optB88-vdW on rev-vdW-DF2 geometries gives an ordered monolayer of the sulfonic acid C12H26O3S (R-SO3H → RSO3* + H*, R = dodecyl, H* on a surface anion) on clean (10-10) facet of AlN (surface density 2.59 molecules per nm², 2 in each cell) (remark: not checked against measurements) a reaction energy per molecule (from the uncoated surface and the gas, negative if favourable) of -6.30 eV.

r2SCAN gives a Mn_Ga-Be_i pair in wurtzite GaN [P6_3mc, #186] (charge +2, Cs symmetry, local vibrational mode: the 7th highest of 7, in a phonon gap) (remark: its lab check passed, but had no case like this) an isotope shift of the harmonic wavenumber (¹⁵N in place of ¹⁴N at an N 1.64 Å from the defect's Be) of -7.0 cm-1.

r2SCAN gives a Zn atom (bonded to 4 O; 2.62 Å from the defect) at an O vacancy holding one H (charge +1; as H on metal; the missing O was bonded to 1 Ga and 3 Zn; nearest metals Ga at 1.8 Å, Zn at 2.1 Å, Zn at 2.6 Å, Zn at 2.8 Å and Ga at 3.2 Å) in a-Ga-Zn-O (cation ratio Ga:Zn = 1:5) (remark: such values missed their lab check; a learned potential made the glass) a quadrupole coupling C_Q of ⁶⁷Zn of 33.6 MHz and a field-gradient asymmetry η of 0.23.

PBEsol gives monoclinic HfO2, space group P21/c, with Ba on 3.12% and W on 3.12% of cation sites (zero pressure, one Hf30BaWO64 SQS) (remark: not checked against measurements) an energy relative to the polar Pca21 phase of -47.3 meV per formula unit.

RPBE//rev-vdW-DF2 gives the reaction Al(hfac)(CH3)* → Al(hfac)* + CH3* on Al/Cu-terminated θ-CuAl2(101) (hfac: hexafluoroacetylacetonate) an activation barrier from the adsorbed reactant of 0.83 eV.

PBEsol predicts that Ni45Al30N25 in the amorphous state (melt-quench structure, spins initialised parallel) (remark: its elements have begun to separate, so it may depend on the cell's size; a learned potential made the glass) has a density of states at the Fermi level of 0.52 states/(eV atom).

PBEsol on HSE06 geometries gives vanadium (V, which isn't a vacancy) on In's site in bixbyite In2O3 [Ia-3] (charge 0, spin 1, on the In site with 6 O at a mean 2.19 Å, about C2 symmetry, nucleus: In with 6 O at 2.14 to 2.23 Å, 3.33 Å from the atom with the most spin, mean of 2 alike) a net spin on the atom (in its Voronoi cell) of 0.004 electrons.

PBEsol predicts that a single Au adatom at a close-packed step of Rh(100) has an energy at the step's foot relative to the terrace of -0.298 eV.

RPBE//r²SCAN+rVV10 predicts that the etch step (*Si)SiF3 + F2(g) → *SiF + SiF4(g) (F2 breaking the last Si-Si back bond; once the site has reacted with 2 F2) on Si0.5Ge0.5(100)-(2×1) with one F per dimer atom (initial coordination shell of one Si at the site: 3 F at 1.56, 1.59 and 1.60 Å, 1 Si at 2.34 Å, supercell area 1.22 nm²) (remark: not checked against measurements; one random arrangement of the alloy) has an adsorption energy before reaction (negative if bound) of 0.19 eV.

HSE06 on r²SCAN+rVV10 geometries gives polar orthorhombic (Pca21) HfO2 with Sc on 6.25% of the cation sites and compensating vacancies on 1.56% of the O sites (clamped to the polar phase's (001) plane at +1% biaxial strain, in its own lowest orientation, one quasi-random Hf30Sc2O63 cell) (remark: not checked against measurements) a highest filled level relative to the polar Pca21 film's (aligned at the anions) of -0.01 eV and a lowest empty level relative to the polar Pca21 film's (aligned at the anions) of 0.02 eV.

r²SCAN ΔSCF gives a Ga atom (with a share of the trapped electrons; neighbours O at 1.87, 1.90 and 1.91 Å; nearest metal Ga at 2.41 Å; 2.29 Å from the defect) at interstitial H (charge -1; as a hydroxyl; nearest metals Ga at 2.3 Å, Zn at 2.5 Å, Ga at 2.7 Å, Zn at 2.8 Å and Ga at 2.9 Å) in amorphous Ga-Zn oxide (Ga:Zn = 2:1) (remark: not checked against measurements; a learned potential made the glass; metals trap two of the electrons; without the cell's charged background, about 0.2 eV higher per unit of positive charge) a core-level Ga 2p binding-energy shift (relative to its element's mean in the defect-free film) of -0.64 eV.

B3LYP-D4/C-PCM gives the second transition state in the aqueous oxidation of the Si-Si bond of SiHF-Si on an edge of a ten-atom cage cut from silicon and capped with H, as on a (100) face (a cluster model of silicon) by H2SO5 (3 further explicit waters, etchant at 1 mol/L, its parts already together, multistep oxidation; at this point: Si-O forms, Si-Si breaks, O-O breaks and H transfer) a Si-Si distance (bond to the leaving group) of 2.424 Å and a magnitude of the imaginary frequency of 397 cm-1.

rev-vdW-DF2 predicts that the reaction SiH3CH3* → CH3* + SiH3* on Ru/Si-terminated CsCl-type RuSi(110) precovered with 3.1 PF3 per nm² (0.97 nm² cell) (remark: not checked against measurements; it may split as it lands) has a reaction energy (each species adsorbed separately) of 0.55 eV.

r²SCAN with HSE06 band edges gives erbium on the boron site in c-BN (μ_Er − μ_Er(elemental) = 0 eV, μ_B − μ_B(elemental) = 0 eV) (remark: not converged with the cell's size; the guest's 4f shell is frozen; not checked against measurements) a formation energy with Fermi level at valence band top (charge +2) of 8.85 eV, a formation energy with Fermi level at valence band top (charge 0) of 9.37 eV and a formation energy with Fermi level in mid gap of 9.37 eV.

ωB97M-V//ωB97X-D3(BJ) gives the gas-phase ion-pair formation e⁻ + Y(NH2)(NEtMe)2 → Y(NEtMe)2⁺ (rearranged) + NH2⁻ + e⁻ (remark: not checked against measurements) a thermochemical threshold energy at 0 K of 8.35 eV.

PBEsol on r²SCAN+rVV10 geometries predicts that a freestanding ZrO2 membrane with (111) faces and 6 cation layers, derived from the monoclinic P21/c polymorph (clean film with 2 La on the Zr sublattice and 1 O vacancy per cell (A = 49 Å²), La in the second-outermost cation layer) (remark: the same calculation in r2SCAN+rVV10 missed its lab check) has a segregation energy from the film's middle (negative if favorable) of -0.662 eV per La.